Calculated properties

At the rVV10 level, CdSn2I6 (space group C2/m, No. 12) (+0.5% uniaxial strain along [100]) shows an energy difference ΔE with respect to the unstrained lattice of 0.034 meV/atom and a stress along the uniaxial loading direction (positive for tension) of 0.067 GPa. At the DFT-PBEsol level, Sb2SO6 (space group C2/c) (-1.5% biaxial strain in the (010) plane) shows an energy difference ΔE with respect to the unstrained lattice of 1.395 meV/atom and a direction-averaged in-plane stress σip (positive for tension) of -1.146 GPa. According to DFT-PBEsol, GeSi5 (space group I-4m2, No. 119) (-1% uniaxial strain along [110]) has an energy difference ΔE with respect to the unstrained lattice of 0.757 meV/atom and a stress along the uniaxial loading direction (positive for tension) of -1.155 GPa. According to MEAM (force field), aluminum nitride (space group P42/mnm, No. 136) (+2% biaxial strain in the (110) plane) (remark: doubtful: it relaxed to a cell whose proportions differ from the given one's by over 8%) has an energy difference ΔE with respect to the unstrained lattice of 9.931 meV/atom and a direction-averaged in-plane stress σip (positive for tension) of 7.165 GPa. According to DFT (LDA), Ga2AlPAs2 (space group I-4m2, No. 119) (+1.6% biaxial strain in the (001) plane, other dimensions held) has an energy difference ΔE with respect to the unstrained lattice of 5.972 meV/atom and a direction-averaged in-plane stress σip (positive for tension) of 2.726 GPa. According to rev-vdW-DF2, rhombohedral tungsten disulfide (+4.5% biaxial strain in the (0001) plane) has an energy difference ΔE with respect to the unstrained lattice of 59.46 meV/atom and a direction-averaged in-plane stress σip (positive for tension) of 11.19 GPa. At the r2SCAN+D3(BJ)-ATM level, cubic BAs (space group F-43m) (-3% uniaxial strain along [001]) shows an energy difference ΔE with respect to the unstrained lattice of 10.21 meV/atom and a stress along the uniaxial loading direction (positive for tension) of -7.944 GPa. According to DFT-PBEsol, InBN2 (space group P-4m2, No. 115) (+1.5% biaxial strain in the (110) plane) has an energy difference ΔE with respect to the unstrained lattice of 4.653 meV/atom and a direction-averaged in-plane stress σip (positive for tension) of 5.078 GPa. At the DFT-PBEsol level, Mo3WO12 (space group P1) (+1.5% biaxial strain in the (001) plane) shows an energy difference ΔE with respect to the unstrained lattice of 1.134 meV/atom and a direction-averaged in-plane stress σip (positive for tension) of 0.637 GPa. According to DFT (LDA), ZnGeN2 (space group I-42d) (-1% biaxial strain in the (001) plane) has an energy difference ΔE with respect to the unstrained lattice of 1.708 meV/atom and a direction-averaged in-plane stress σip (positive for tension) of -2.477 GPa. At the DFT (LDA) level, chalcopyrite silver indium telluride (-2.4% biaxial strain in the (100) plane) shows an energy difference ΔE with respect to the unstrained lattice of 5.517 meV/atom and a direction-averaged in-plane stress σip (positive for tension) of -1.152 GPa. At the PET-OMAD-S+D3(BJ) (machine-learned potential) level, BaAu2O4 (space group I41/a, No. 88) (-1.2% uniaxial strain along [001]) shows an energy difference ΔE with respect to the unstrained lattice of 1.086 meV/atom and a stress along the uniaxial loading direction (positive for tension) of -1.910 GPa. According to r2SCAN+SOC, ZnIn4N4S (space group R3m, No. 160) (+2% biaxial strain in the (0001) plane, other dimensions held) has an energy difference ΔE with respect to the unstrained lattice of 11.81 meV/atom and a direction-averaged in-plane stress σip (positive for tension) of 5.562 GPa. According to DFT-PBEsol, chalcopyrite magnesium germanium phosphide (+0.75% shear strain between [100] and [001]) has an energy difference ΔE with respect to the unstrained lattice of 0.172 meV/atom and a tangential stress of 0.335 GPa. At the hybrid DFT (HSE06) level, WInO4 (space group Cmmm, No. 65) (+2% biaxial strain in the (001) plane) shows an energy difference ΔE with respect to the unstrained lattice of 10.09 meV/atom and a direction-averaged in-plane stress σip (positive for tension) of 6.735 GPa. At the DFT (r2SCAN) level, B2NP (space group Pmc21) (-1.2% biaxial strain in the (100) plane) shows an energy difference ΔE with respect to the unstrained lattice of 5.460 meV/atom and a direction-averaged in-plane stress σip (positive for tension) of -8.197 GPa.